According to r2SCAN+rVV10, the (001) face of SrIn₂Se₄ (strontium indium selenide) in Fddd (outermost layer half a plane of Se, subsurface 2 Sr, 2 Se, In, In, 4 Se, In, In, 2 Se, 2 Sr, 2 Se and In, from the bulk band edges) has an E_vac − E_CBM of 3.3 eV. According to r2SCAN+U+rVV10, the (011) surface of C4H8K2N4NiO10 in P21/c (ending in 2 H over H, from the bulk band edges) has an E_vac − E_CBM of 2.0 eV. According to r2SCAN, the (100) face of YCu₇O₁₂ (yttrium copper oxide) in Im3̄ (outermost layer YCu₃O₄, subsurface 2 O, from the bulk band edges) has an E_vac − E_CBM of 4.7 eV. At the r2SCAN level, the (100) face of BaAg₂O₂ (barium silver oxide) in I4₁/amd (outermost layer half a plane of Ag, subsurface BaAgO₂, from the bulk band edges) shows an E_vac − E_CBM of 2.0 eV. At the r2SCAN level, the (001) face of defect chalcopyrite manganese selenogallate (outermost layer half a plane of Ga, subsurface 2 Se, from the bulk band edges) shows an E_vac − E_CBM of 3.8 eV. Experimentally, SrBi2Ta2O9 (Cmc21) has an electron affinity of 3.4 eV (film, XPS). According to HSE06, the (010) surface of SrBi2Ta2O9 in Aea2 (ending in SrO over 2 O, from the bulk band edges) has an E_vac − E_CBM of 0.7 eV. At the HSE06 level, the (001) face of FePSe in P2₁/c (outermost layer P, subsurface Se, from the bulk band edges) shows an E_vac − E_CBM of 5.0 eV. According to HSE06, the (111̄) face of CrPSe₃S in C2/m (outermost layer Se, subsurface Se, P and Cr, from the bulk band edges) has an E_vac − E_CBM of 5.0 eV. At the r2SCAN level, the (001) face of dithorium oxide phosphate in Cmce (outermost layer O, subsurface P, from the bulk band edges) shows an E_vac − E_CBM of 3.4 eV. At the HSE06 level, the (001) surface of BaP2 in P21/c (ending in P over Ba and P, from the bulk band edges) shows an E_vac − E_CBM of 2.8 eV. At the HSE06 level, the (100) surface of HgZnS2 in Pmc21 (ending in HgS over ZnS, from the bulk band edges) shows an E_vac − E_CBM of 4.6 eV. At the HSE06 level, the (010) face of Cs₃AlO₃ (cesium aluminum oxide) in P2₁/c (outermost layer Cs, subsurface Cs and O, from the bulk band edges) shows an E_vac − E_CBM of -0.7 eV. At the r2SCAN+U level, the (010) surface of Y2MgVO6 in P21/c (ending in 2 O over Y, from the bulk band edges) shows an E_vac − E_CBM of 4.0 eV. At the r2SCAN+U level, the (001) face of clinopyroxene manganese metagermanate (outermost layer O, subsurface O and O, from the bulk band edges) shows an E_vac − E_CBM of 4.2 eV. According to r2SCAN+U, the (011̄5) face of MnBa₂B₆O₁₂ in R3̄ (outermost layer O, subsurface O, O and B, from the bulk band edges) has an E_vac − E_CBM of 1.0 eV. At the r2SCAN level, the (010) face of Al₂MgCa₂Si₃O₁₂ in P1̄ (outermost layer 2 O, subsurface MgAlO₂, from the bulk band edges) shows an E_vac − E_CBM of 1.8 eV.